Simulation summary

| Compound | Case | Functional | Remark | Mean absolute ⁷¹Ga quadrupolar coupling constant C_Q over 20 sites where that atom is Ga [MHz] | Absolute ⁷¹Ga C_Q (lowest of 20 sites where that metal is Ga) [MHz] | Maximum magnitude of C_Q(⁷¹Ga) over 20 such Ga sites [MHz] | 1σ site-to-site scatter of the unsigned ⁷¹Ga quadrupole coupling C_Q (e²qQ/h) for 20 sites where the atom in question is Ga [MHz] |
|---|---|---|---|---|---|---|---|
| amorphous mixed oxide of indium, gallium and zinc in the atomic proportions 2:3:1 | metal with a share of the trapped electrons at interstitial H (charge -1; with two electrons trapped on metals) | r2SCAN | such values missed their lab check; a learned potential made the glass; some sites may ionize in a larger cell; some sites aren't minima in HSE06; most sites include a lasting rearrangement of the glass; most sites are probably less stable than at charge +1 | 22.8 | 10.1 | 38.4 | 7.2 |